Compound & Symmetry & System & Functional & Remark & Result \\
\hline
Sc-doped polar orthorhombic ZrO2 (Pca2₁) with Sc on 12.5% of cation sites and charge-compensating vacancies on 3.12% of O sites & - & zero stress, single Zr28Sc4O62 SQS, lowest-energy unconstrained switching path found, 32 f.u. reversed & r2SCAN+rVV10 & not checked against measurements; the polar phase is strongly distorted & switching barrier 8.4 meV per formula unit \\
the gas-phase reaction Ru(C2H5)Cp(CO) + SiH3NHSiH3 → RuH(N(SiH3)2)(C2H5)Cp(CO) & - & second reactant: a molecular model of an imide bridge; surface modeled: silicon nitride & r2SCAN-D4//ωB97X-D3(BJ) & not checked against measurements; a species has a lower, rearranged form & reaction enthalpy at 298 K 27.8 kJ/mol \\
polar orthorhombic (Pca21) HfO2 with Sc on 3.12% of the cation sites and Nb on 3.12% of the cation sites & - & stress-free, one quasi-random Hf30ScNbO64 cell, lowest unconstrained path found for polarization reversal in 32 formula units & DFT-LDA & not checked against measurements & switching barrier 56.4 meV per formula unit \\
Ru & P63/mmc & Ge on Ru's site at the prismatic ⟨a⟩ edge dislocation, Burgers vector 1/3⟨11-20⟩, line along [0001], glide plane (1-100), one defect per 8.5 Å of line & GGA-PBEsol & - & distance from Ge to its nearest atom (at the core) 2.38 Å; Löwdin charge of Ge (at the core) -0.38 e; distance of its best site from the core's centre 0.7 Å; excess Voronoi volume of its best site in the clean core 3.6 % \\
the reaction SiH4* → SiH3* + H* on Mo(110) precovered with 10.7 F per nm² & - & 1.12 nm² cell & optB88-vdW//rev-vdW-DF2 & the same calculation in rev-vdW-DF2 missed its lab check on clean surfaces' barriers; the layer rearranges into a higher form than its reference, and a lower one may exist; an adsorbed state may be short-lived; it may split as it lands; the layer has a lower arrangement that the search missed; the top lies below the separated reactants or products & activation barrier from the adsorbed reactant -0.08 eV \\
gas-phase dissociative electron attachment e⁻ + GeMe2(SiH3) → GeMe2⁻ + SiH3 & - & - & ωB97M-V//ωB97X-D3(BJ) & not checked against measurements & thermochemical threshold energy at 0 K 1.41 eV \\
ZnO in the layered hexagonal phase, with the layers constrained to be flat & - & ε_xx = ε_yy = 0% referred to the wurtzite phase's (0001) plane & HSE06 on r2SCAN+rVV10 geometries & not checked against measurements & energy relative to the wurtzite film 286.3 meV per formula unit \\
amorphous Al2O3 with 7.2 OH per nm² & - & reaction [C5H7O2]* + MoCp2H2 → H* + [C5H7O2]MoH(C5H5)2 (MoCp2H2 = bis(cyclopentadienyl)dihydridomolybdenum) at a full inhibitor layer of acetylacetone (enol) (bound by Hacac + OH* → C5H7O2* + H2O; 3.6 per nm²), 1.11 nm² cell, gas at 10 Pa & transition-state theory on HSE06-D3(BJ)//r2SCAN+rVV10 & not checked against measurements; from a constrained structure, not a true saddle; one patch of a glass that a learned potential made; the slab has a lower form; with estimated vibrations & log10 of the rate constant of the reaction from the adsorbed state in s⁻¹ (250 °C) -73.8 \\
adsorbed WF6 on clean AlN(10-10) & - & coverage 1.08 per nm², reacted: split into WF4 (on Al and N) and 2 × F (on Al), 2 W-F bonds opened & r2SCAN+rVV10 & not checked against measurements; other products may be lower & reactive adsorption energy from the gas (negative if exothermic) -6.84 eV \\
bare α-quartz SiO2(0001), closed by siloxane bridges & - & band of the antisymmetric C-H stretch of CH3 bonded to C (the higher in wavenumber of 2 such; one mode per cell) at the reacting site after the step Hf(NEtMe)4 → Hf(NEtMe)3* + NEtMe*, slab model with a cell area of 1.4 nm² & r2SCAN+rVV10 & not checked against measurements; the product may have lower forms & infrared intensity (per cell, field normal to the surface) 2.5 km/mol \\
cleavage of the MoF–S bond in gas-phase MoSF & - & - & CCSD(T)//ωB97X-D3(BJ) & not checked against measurements; some of this molecule's thresholds have a large triples correction & bond dissociation energy at 0 K 4.67 eV \\
amorphous Al2O3 on an amorphous SiO2 substrate & - & Al atom (bonded to 4 O at 1.73 to 1.78 Å; 4.8 Å from the defect's centre; 0.9 Å into the amorphous Al2O3 from the interface) at interstitial H (charge -1; 0.5 Å into the amorphous Al2O3 from the interface) in a stack & HSE & one small model of the interface; includes a wider rearrangement of the stack & intrinsic-atomic-orbital (IAO) charge of Al (ground state) 1.37 e \\
hydrolytic cleavage of the silicon–oxygen bond of the SiO2 model compound Si(OSiH3)F2-OSiH3 facilitated by aqueous H3PO4 & - & 3 additional explicit water molecules, 1 M etchant, associative mechanism & ωB97M-V/SMD//B3LYP-D4 & this method missed its lab check & Gibbs energy of the reactant complex relative to the separated reactants (25 °C) 18.8 kJ/mol; Gibbs energy of the first transition state relative to the separated reactants (Si-O forms, 25 °C) 47.9 kJ/mol; Gibbs energy of the first intermediate relative to the separated reactants (adduct, 25 °C) 43.9 kJ/mol; Gibbs energy of the second intermediate relative to the separated reactants (adduct, 25 °C) 44.7 kJ/mol; Gibbs energy of the third intermediate relative to the separated reactants (adduct, 25 °C) 56.9 kJ/mol; Gibbs energy of the product complex relative to the separated reactants (25 °C) 37.5 kJ/mol \\
gaseous Ni(OH)(Me-amd) & - & name: (N,N'-dimethylacetamidinato)(hydroxo)nickel & ωB97M-V//ωB97X-D3(BJ) & a ground state's spin is unsure & change in the cation's energy on relaxing from the neutral's geometry -0.22 eV \\
layer of surface-bound O atoms on (021)-oriented ZrSi2 with silicon termination (unit cell with c < a < b) & - & periodic surface cell of 0.92 square nanometres & RPBE//rev-vdW-DF2 & not checked against measurements; the surface itself rearranges; lies above a mixture of thinner and denser layers in rev-vdW-DF2 & mean formation energy per adsorbate (6.6 per nm², against O2(g)) -3.24 eV; mean formation energy per adsorbate (8.7 per nm², against O2(g)) -3.21 eV; mean formation energy per adsorbate (10.9 per nm², against O2(g)) -3.27 eV; mean formation energy per adsorbate (13.1 per nm², against O2(g)) -3.27 eV \\
H3PO4-induced Si–N scission of Si(OSiH3)2(NH2)-NHSiH3 (SiON cluster model) in water & - & 3 additional explicit water molecules, 1 M etchant, associative mechanism & ωB97M-V/SMD//B3LYP-D4 & this method missed its lab check & electronic energy of the reactant complex relative to the separated reactants -61.7 kJ/mol; electronic energy of the first transition state relative to the separated reactants (Si-O forms) -60.4 kJ/mol; electronic energy of the first intermediate relative to the separated reactants (adduct) -96.2 kJ/mol; electronic energy of the second transition state relative to the separated reactants (2 H transfers) -66.6 kJ/mol; electronic energy of the second intermediate relative to the separated reactants (adduct) -105.1 kJ/mol; electronic energy of the third transition state relative to the separated reactants (Si-N breaks) -82.5 kJ/mol \\
cubic NbN & Fm-3m & stretched along [111], otherwise unconstrained & r²SCAN & in r2SCAN the structure is unstable, or nearly so, even before it's strained & volume change (at 1% tensile strain) 0.2 %; volume change (at 2.5% tensile strain) 0.5 %; volume change (at 5% tensile strain) 1.1 %; volume change (at 7.5% tensile strain) 1.6 %; volume change (at 10% tensile strain) 2.1 %; volume change (at 12.5% tensile strain) 2.4 % \\
otherwise passivated Si(001)-(2×1):H surface & - & reaction AlCl3(g) → AlCl2* + Cl* (dissociative adsorption) at the two atoms of one dimer (bare Si and bare Si), computational cell spanning 2.36 nm^2 & transition-state theory on r2SCAN+rVV10 & this method missed its lab check on barriers; the saddle may be that of another motion & log10 of the rate constant of crossing the barrier in s⁻¹ (from the adsorbed state, 400 °C) 11.2; log10 of the rate constant of crossing the barrier in s⁻¹ (from the adsorbed state, 600 °C) 11.5; log10 of the rate constant of crossing the barrier in s⁻¹ (from the adsorbed state, 800 °C) 11.7; log10 of the rate constant of crossing the barrier in s⁻¹ (from the adsorbed state, 1000 °C) 11.8 \\
InGaZnO4 (amorphous, low density, 5.53 g/cm³) & - & O atom (neighbours Ga at 1.80 Å (which has 4 O), Zn at 1.99 Å (4 O), In at 2.17 Å (5 O)), quenched, defect-free, sample ID 4, 1 eV broadening applied, energy calibrant: measured ZnO peak & r2SCAN with a full core hole & such values missed their lab check; a learned potential made the glass & onset of the O K-edge absorption (where the cross-section reaches 0.25 Mb) 531.73 eV; centroid of the O K-edge absorption (over 528 to 548 eV) 538.62 eV; peak energy of the O K-edge absorption (1st of 3 peaks) 533.4 eV; peak energy of the O K-edge absorption (2nd of 3 peaks) 536.3 eV; peak energy of the O K-edge absorption (3rd of 3 peaks) 538.1 eV \\
Y,Ta-codoped polar orthorhombic HfO2 (Pca2₁) with 6.25% Y and 6.25% Ta on the cation sites & - & (001) growth plane, +2% biaxial strain, disorder represented by a single quasi-random Hf28Y2Ta2O64 supercell & r2SCAN+rVV10 & - & density 9.936 g/cm³; effective polar phonon frequency 281 cm-1 \\
defect of charge +2 consisting of holes self-trapped as a peroxide in an amorphous oxide of indium, gallium and zinc in the atomic ratio 4:2:3 & - & E_F at the conduction band minimum, pristine-film reference, on atoms within a few Å of an O site with states at the VBM (original first shell: 1 Zn at 1.90 Å, 2 In at 2.04 and 2.17 Å) & HISS & a learned potential made the glass; not checked against measurements, and a related check on crystals missed; one site in one model & formation energy (charge +2) 3.02 eV \\
reaction WFCl5(g) + e⁻ → WFCl4⁺(g) + Cl⁻(g) + e⁻ & - & - & r2SCAN-D4//ωB97X-D3(BJ) & not checked against measurements & thermochemical threshold energy at 0 K 7.37 eV \\
amorphous oxide of In and Zn in the atomic ratio 1:3 & - & Zn atom (bonded to 4 O; to 5 O without the defect; 2.59 Å from the defect) at an O vacancy (charge 0; the missing O was bonded to 2 In and 2 Zn; nearest metals Zn at 1.5 Å, In at 1.9 Å, In at 2.4 Å, Zn at 2.6 Å and Zn at 3.0 Å) & LAK on r2SCAN geometries & such values missed their lab check; a learned potential made the glass; it may ionize in a larger cell; includes a lasting rearrangement of the glass & quadrupole coupling C_Q of ⁶⁷Zn 22.2 MHz \\
gaseous TaCl4(OSiH3) & - & name: tetrachloro(siloxo)tantalum & binary-encounter-Bethe (BEB) theory on Hartree-Fock orbitals with an ωB97M-V threshold & not checked against measurements; Hartree-Fock's electronic state may differ from DFT's & total electron-impact ionization cross section at 100 eV 19.7 Å²; total electron-impact ionization cross section at 200 eV 15.5 Å²; total electron-impact ionization cross section at 500 eV 9.05 Å²; total electron-impact ionization cross section at 1000 eV 5.47 Å² \\
orthorhombic Si2N2O & Cmc2_1 & N(O)–F(O), charge 0, Cs symmetry, local vibrational mode: the 2nd highest of 2, in a phonon gap & PBEsol at r2SCAN's lattice & its lab check passed, but had no case like this; may lie within the host's longitudinal optical band & harmonic wavenumber 790 cm-1 \\
near-interface regular Hf–O bond, a-HfO2 on a-InGa3Zn2O8 & - & 3.0 Å into the amorphous HfO2 from interface 1, total charge 0, reaction: among the atoms of Hf-O + HF, a step that breaks O-Hf, O-H, O-Hf, O-Hf, Hf-O, Hf-O and Hf-F and forms Zn-O, O-Hf, O-Hf, O-Hf, O-Hf, O-Hf, O-H, Hf-F, Hf-O, Hf-F and Hf-O & HISS & one path at one site in one model; a more direct path may be much lower; may include a change elsewhere in the stack; more than one step, with one saddle converged; not checked against measurements & energy of the transition state relative to the neutral site alone and HF in the gas 0.21 eV \\
PH3⁺ + SbCl3 + 2e⁻ fragmentation channel of gas-phase SbCl3(PH3) under electron impact & - & - & PBE0-D3(BJ)//ωB97X-D3(BJ) & not checked against measurements & thermochemical threshold energy at 0 K 9.93 eV \\
amorphous In-Ga-Zn oxide (In:Ga:Zn = 4:1:1) & - & In atom (with a share of the trapped electrons; neighbours O at 2.10, 2.16, 2.23 and 2.34 Å; nearest metal In at 2.74 Å; 4.59 Å from the defect) at interstitial H (charge -1; as a hydroxyl; nearest metals Ga at 2.5 Å, In at 2.6 Å, In at 2.7 Å, Ga at 2.8 Å and In at 3.1 Å) & HSE06 on r2SCAN geometries & such values missed their lab check, which had only other elements; a learned potential made the glass; metals trap two of the electrons, and in HSE06 such forms are almost never as stable as charge +1; includes a lasting rearrangement of the glass; the sign means little, as η is near 1 & quadrupole coupling C_Q of ¹¹⁵In 279 MHz; field-gradient asymmetry η 0.99 \\
a-In–Ga–Zn–O with cation ratio In:Ga:Zn = 5:1:6 & - & In atom (neighbours O at 2.07, 2.07, 2.09 and 2.13 Å; H at 2.28 Å; nearest metal Zn at 3.22 Å; 2.28 Å from the defect) at interstitial H (charge 0; as H on metal; nearest metals Zn at 1.7 Å, In at 2.3 Å, In at 2.5 Å, In at 3.1 Å and Zn at 3.2 Å) & r²SCAN & a learned potential made the glass; the structure isn't a minimum in HSE06; this method's Ga and In couplings were 30 to 70% too small in two measured radicals; the isotropic part lacks core polarization; this form is never the stable one in HSE06 & isotropic ¹¹⁵In hyperfine coupling -169 MHz; principal ¹¹⁵In hyperfine value (smallest in size) -160 MHz; principal ¹¹⁵In hyperfine value (middle in size) -173 MHz; principal ¹¹⁵In hyperfine value (largest in size) -175 MHz \\
orthorhombic TiP2 & Pnma & - & rev-vdW-DF2 & - & highest phonon frequency, without LO-TO splitting 417 cm-1; zero-point energy 0.051 eV/atom; vibrational entropy at 298 K per mole of formula units 62.3 J/(mol K) \\
aqueous half-reaction [VO(H2O)5]²⁺ + H⁺ + e⁻ ⇌ [V(OH)(H2O)5]²⁺ & - & - & PBE0-D3(BJ)/SMD//B3LYP-D4 with no outer waters & the same calculation in ωB97M-V/SMD missed its lab check; the method's mean absolute error on like measurements is 0.38 V & standard reduction potential vs SHE 0.61 V \\
a-In–Ga–Zn–O with cation ratio In:Ga:Zn = 1:1:2 & - & In atom (with a share of the trapped electrons; neighbours O at 2.14, 2.27, 2.31 and 2.50 Å; nearest metal In at 2.93 Å; 2.01 Å from the defect) at an O vacancy (charge 0; the missing O was bonded to 2 In and 1 Ga; nearest metals In at 2.0 Å, In at 2.4 Å, Ga at 2.6 Å, Zn at 3.1 Å and In at 3.8 Å) & r²SCAN & such values missed their lab check, which had only other elements; a learned potential made the glass & quadrupole coupling C_Q of ¹¹⁵In -312 MHz; field-gradient asymmetry η 0.21 \\